crystal; symmetry; lab value; theory; remark; result
P-3m1 Nd₂O₃(0001)/P-3m1 CaZn₂P₂(0001) interface; -; -; r²SCAN+rVV10; -; "W_sep 1.77 J/m²; shortest nearest-neighbour distance across the interface 2.02 Å; interface dipole barrier -1.44 eV"
Pd on InAlAs2(001); -; -; r²SCAN with HSE06 band edges; "this method failed a lab check: a barrier's change between two contacts on one III–V crystal; this method failed a lab check: a barrier's change between two nitrides or other such compounds on Si or Ge"; "electron barrier height 0.598 eV; hole barrier height 0.762 eV"
Pm-3m Pd₃Sn(110) on an I-42d ZnGeAs₂(110) substrate; -; -; r²SCAN+rVV10 with HSE06 band edges; this method failed a lab check: a barrier's change between two metals on one substrate; "electron barrier height 0.653 eV; hole barrier height 0.368 eV"
interface of Sr₀.₅Pb₀.₅HfO₃ with BaSnO₃ (substrate: PrScO₃(001)); -; -; a dielectric-dependent hybrid+SOC; this method failed a lab check: barrier for electrons; electron barrier from Sr₀.₅Pb₀.₅HfO₃ into BaSnO₃ -2.06 eV
P2₁ HfZrO₄(001) [ferroelectric hafnia (100)]/Cmcm MgTi₂O₅(110) interface; -; -; r²SCAN+rVV10; -; "W_sep 1.58 J/m²; shortest nearest-neighbour distance across the interface 1.89 Å; interface dipole barrier 1.08 eV"
P4₂/nmc ZrO₂(001)/P4/nmm BiOF(001) interface; -; -; r²SCAN+rVV10; -; "W_sep 1.21 J/m²; shortest nearest-neighbour distance across the interface 2.28 Å; interface dipole barrier 0.931 eV"
P6₃/mmc MoSe₂(0001)/Fm-3m Rb₂O(111) interface; -; -; r²SCAN+rVV10 with HSE06 band edges; -; "hole barrier from MoSe₂ into Rb₂O -0.102 eV; electron barrier from Rb₂O into MoSe₂ -1.45 eV"
Bi₄Ge₃O₁₂; I-43d; band gap 4.1 eV (eulytite, 298 K, approximate); hybrid DFT (HSE06); -; theoretical band gap Eg 4.96 eV